compound, space group, case, functional, remark, result
a-InGaZnO4 (cooling rate 3 K/ps), -, "O atom (bonded to 1 In and 2 Ga; 2.62 Å from the defect) at an O vacancy holding one H (charge -1; as H on metal; the missing O was bonded to 3 In; nearest metals In at 1.9 Å, In at 1.9 Å, In at 2.0 Å, Zn at 2.9 Å and Ga at 3.5 Å)", HSE06 on r2SCAN geometries, "such values missed their lab check; a learned potential made the glass; metals trap two of the electrons, and in HSE06 such forms are almost never as stable as charge +1; includes a lasting rearrangement of the glass", ¹⁷O NMR quadrupolar coupling parameter C_Q 5.54 MHz
reaction Ir(C2H4)2(acac)(g) + 1/6 Zn(C2H5)2(g) → Ir(s) + 1/6 Zn(g) + 2 C2H4(g) + 11/6 C2H2(g) + 2 CO(g) + 5/2 H2(g), -, acac: acetylacetonate, optB88-vdW//rev-vdW-DF2, "this method missed its lab check, putting depositions too far uphill", "electronic energy change of the reaction, ΔE 7.33 eV; ΔG at 200 °C with each gas at 1 bar 1.25 eV; ΔG at 300 °C with each gas at 1 bar 0.18 eV; ΔG at 400 °C with each gas at 1 bar -0.90 eV"
H-terminated Si0.5Ge0.5(100)-(2×1) surface with one H per dimer atom, -, "etch step (*Ge)2(*SiH)GeH + HF(g) + H2O(g) → (*Ge)2(*SiH)GeF + H2(g) + H2O(g) (HF replacing H, with H2O as the proton's relay), 1.22 nm² cell", rev-vdW-DF2//r2SCAN+rVV10, r2SCAN+rVV10 missed its lab check on barriers; one random arrangement of the alloy, "energy barrier from the adsorbed state 1.29 eV; transition-state energy relative to the separated reactants 0.62 eV; reverse activation barrier relative to the adsorbed products 1.47 eV; highest overall barrier between any state and a later state, with the desorption step counted 1.29 eV"
reaction NbH3Cp2* → NbH2Cp2* + H* on Si-terminated NbSi2(10-12) precovered with 4.9 I per nm², -, 2.05 nm² cell, rev-vdW-DF2, "this method missed its lab check on clean surfaces' barriers; the barrier may be far too high, as the path may not begin at the reactant's lowest pose; the layer rearranges into a higher form than its reference, and a lower one may exist", "apparent activation energy relative to the gas-phase reactant 0.76 eV; ΔΔE_TS (covered − clean, each vs. gas phase) 1.98 eV"
gas-phase dissociative ionization e⁻ + Htriaz → (CH3)2CHNNNH⁺ + iPr + 2 e⁻, -, "parent molecule: 1,3-diisopropyltriazene", r2SCAN-D4//ωB97X-D3(BJ), -, reaction threshold energy from thermochemistry at 0 K 9.80 eV
bare RuO2(110), -, "etch step HBr(g) → Br (on 1 Ru) + H (on 1 O) (HBr splitting its H-Br bond, starting over Ru and O), 1.18 nm² cell", r2SCAN+rVV10, not checked against measurements; no saddle was found; r2SCAN+rVV10's magnetism here may be an artefact, energy barrier from the start of the reaction path 0.00 eV
the gas-phase reaction B(SiCl3)Cl2 → BCl2 + SiCl3, -, -, ωB97M-V//PBE0-D3(BJ), not checked against measurements, "bond dissociation energy at 298 K (as an enthalpy) 370.8 kJ/mol; ΔrG (298 K, 1 bar) 322 kJ/mol; ΔrG (500 K, 1 bar) 287 kJ/mol; ΔrG (700 K, 1 bar) 252 kJ/mol"
an O vacancy near the interface of amorphous Al2O3 on amorphous InGaZn4O7, -, "0.1 Å into the amorphous Al2O3 from interface 1, at a site bonded to 2 Al + 2 Zn, Fermi level at the VBM of amorphous InGaZn4O7, against O2 molecules", r2SCAN, one site in one model; a nearby site is lower; a lower state of another sort isn't counted; not converged with the cell's size; a lower structure may be missing; not checked against measurements, "formation energy, charge state +2 1.57 eV"
gaseous Fe(CO)3(OH2)⁺, -, "quartet, cation of: aquatricarbonyliron", ωB97X-D3(BJ), a ground state's spin is unsure, Hirshfeld partial charge on iron 0.22 e; lowest Hirshfeld charge on any carbonyl ligand 0.16 e; highest Hirshfeld charge on any carbonyl ligand 0.17 e; Hirshfeld charge on the aqua ligand 0.29 e; spin population (Hirshfeld) of the iron atom 2.80; Hirshfeld spin population per carbonyl ligand (minimum value) 0.04
"wurtzite CoO(0001) with 5.7 bridging OH per nm² (a model of cobalt's native oxide) versus methylated amorphous SiO2 (a model of SiOCH), with 2.8 Si-CH3 and 1.4 OH per nm²", -, "initial uptake of tricarbonyl(2,3-dimethylbutadiene)ruthenium with no inhibitor, precursor at 10 Pa", transition-state theory on HSE06-D3(BJ)//r2SCAN+rVV10 (no better than guessing on published processes), "r2SCAN+rVV10 missed its lab check on sticking probabilities; first steps on ideal surfaces, not a film's selectivity; one patch of a glass that a learned potential made; the limits are for a further step that takes 1 s or no time; the slab may have a lower form; this approach missed its lab check on selectivity; uptake on SiOCH may be too low; uptake on oxidised Co may be too low", lower limit of log10 of the uptake rate on oxidised Co over that on SiOCH at 150 °C -4.5; lower limit of log10 of the uptake rate on oxidised Co over that on SiOCH at 250 °C -3.7; lower limit of log10 of the uptake rate on oxidised Co over that on SiOCH at 350 °C -3.0; upper bound on log10(rox-Co/r_SiOCH) at 150 °C 3.3; upper bound on log10(rox-Co/r_SiOCH) at 250 °C 4.8; upper bound on log10(rox-Co/r_SiOCH) at 350 °C 5.2
aqueous cleavage of the Si-Si bond of Si(OH)3-SiH2BH3⁻ (a cluster model of boron-doped silicon) by F⁻, -, "3 further explicit waters, etchant at 1 mol/L, associative path", LC-ωPBE-D3(BJ)/SMD//B3LYP-D4, this method missed its lab check; continuum solvation is poor at so high a charge, Δ‡G at 25 °C (greatest increase from the reactants or any preceding local minimum) 135.7 kJ/mol; common logarithm of the transition-state theory (TST) rate per bond per second in 1 molar etchant at 25 °C -11.0
Si3Ti5, "P6_3/mcm, no. 193", "Cu substituting for Si, rich limits set by the pure elements or spontaneous vacancies, ignoring other compounds", RPBE on r2SCAN geometries, not checked against measurements, "solution energy of Cu under Ti-rich conditions, relative to bulk Cu 0.05 eV; solution energy of Cu under Si-rich conditions, relative to bulk Cu 2.05 eV"
C, Fd-3m, "vacancy of C next to a vacancy of C, charge 0, spin 1, about C2 symmetry, nucleus: C with 3 C at 1.49 to 1.51 Å, with the most spin, mean of 2 alike", DD-PBE0 on HSE06 geometries, the ground state is unsure; may be spin-contaminated, "carbon-13 contact hyperfine coupling 103 MHz; dipolar part of the ¹³C hyperfine interaction, (A∥ − A_iso)/2 28.8 MHz; net unpaired spin inside the atomic Voronoi polyhedron 0.551 electrons"
dissociation of adsorbed SiHF into adsorbed SiF and H on the Co/Si-terminated CoSi(100) surface, -, -, harmonic transition-state theory on rev-vdW-DF2, this method missed its lab check on barriers, "200 °C forward rate constant, log10(k/s⁻¹) 11.3; 300 °C forward rate constant, log10(k/s⁻¹) 11.7; 400 °C forward rate constant, log10(k/s⁻¹) 11.9; log10(k_rev/s⁻¹) at 300 °C, per site at unit coverages 12.9"
low-cristobalite SiO2(101) carrying 4.9 single (Q³) SiOH groups per 100 Å², -, "reaction O-SiH(NMe2)2* + OH → O-Si(NMe2)2* + H2O (hydrogen abstraction by a radical; following O-H* + SiH(NMe2)3 → O-SiH(NMe2)2* + HNMe2; the grafted Si is bonded to one O of the surface), 1.63 nm² cell", r2SCAN+rVV10, not checked against measurements; no saddle was found, "activation barrier (from the start of the path) 0.00 eV; overall barrier height including desorption, max(Ej − Ei) over all states i and later states j 0.25 eV"
amorphous indium gallium zinc oxide with an atomic ratio of In:Ga:Zn = 10:1:1, -, "O atom (bonded to 3 In and 1 Zn at 1.98 to 2.32 Å), defect-free, quenched sample 3", r2SCAN with semicore states, such values missed their lab check; a learned potential made the glass, ¹⁷O NMR quadrupolar coupling parameter C_Q -2.79 MHz
(31-40) 180° domain wall in wurtzite AlP, -, "an IDB* with a kink every 3½ cells, whose step moves those kinks", LDA on r2SCAN+rVV10 geometries, not checked against measurements, γDW 233.4 mJ/m²; activation energy per unit area for moving the entire domain wall one step 114.3 mJ/m²
CH3C(C)CH adsorbed on Ru(0001) already carrying 3.9 N adatoms per square nanometre, -, 1.02 nm² cell, RPBE//rev-vdW-DF2, "the same calculation in rev-vdW-DF2 missed its lab check on clean surfaces; the layer rearranges into a higher form than its reference, and a lower one may exist; the search may have missed a lower arrangement of the layer", reaction energy of formation from gaseous CH4 and gaseous H2 5.01 eV; shift in adsorption energy vs. the clean surface (positive if weaker) 0.71 eV
HfO2 in space group Pca2₁ (No. 29), -, "(101) film at -2% biaxial strain, single domain, axis 1 the long one and 3 along the polarization as counted from fluorite", r2SCAN, not checked against measurements, second-order elastic constant C44 103 GPa; second-order elastic constant C55 102 GPa; second-order elastic constant C66 150 GPa
NbReSi, P-62m, r2SCAN structure, LAK + Boltzmann transport with a constant mean free path, the same calculation in r2SCAN missed its lab check; so anisotropic that a polycrystal's value can lie far from the mean, weak-field ordinary Hall coefficient at 295 K with the magnetic field along the a axis -1.79 ×10⁻¹⁰ m³/C; normal Hall coefficient at 295 K in a weak magnetic field parallel to c (negative for n-type conduction) -1.83 ×10⁻¹⁰ m³/C; direction-averaged ordinary low-field Hall coefficient RH at 295 K (negative for electrons) -1.80 ×10⁻¹⁰ m³/C
Si, -, "substitutional Sb dopant complexed with a substitutional Zn dopant, charge 0, spin 1/2, about Cs symmetry, nucleus: Si with 4 Si at 2.36 to 2.37 Å, 2.36 Å from the atom with the most spin, mean of 2 alike", PBEsol on HSE06 geometries, probably depends on the cell's size; the isotropic part lacks core polarization, isotropic hyperfine interaction with the ²⁹Si nucleus -4.91 MHz; ²⁹Si dipolar hyperfine coupling T (A∥ = a_iso + 2T) -3.79 MHz
"acetone adsorbed on amorphous Si2N2O with 1.7 NH2, 3.4 OH and 3.4 NH per nm²", -, "coverage 0.85 per nm², intact", rev-vdW-DF2//r2SCAN+rVV10, "not checked against measurements; one small patch, and a learned potential made the glass; the surface is metastable, as it has a lower form", adsorption energy E_ads (negative = exothermic) -0.95 eV
elementary step CHCHCHCCH* + * → CHCHCHC* + CH* on Si-terminated CoSi2(111), -, -, RPBE//rev-vdW-DF2, the surface itself rearranges, barrier height from the adsorbed reactant to the transition state 2.15 eV
"Al-doped ferroelectric orthorhombic HfO2 (Pca2_1) with 12.5% of the cations substituted, the dopants clustered on neighboring sites and charge-compensating vacancies on 3.12% of the O sites", -, "stress-free, Hf28Al4O62 cell, lowest unconstrained path found for polarization reversal in 32 formula units", LDA, not checked against measurements, "transition-state energy for polarization switching, relative to the initial polar state 49.6 meV per formula unit"